Task: estimate the MS1 result for uranium(V,VI) oxide [Cmmm] (+2.25% (010) biaxial strain, out-of-plane dimension fixed).
Answer: largest spin moment on one atom 0.994 μB, energy relative to the unstrained cell 15.54 meV/atom and mean in-plane stress, positive in tension 7.801 GPa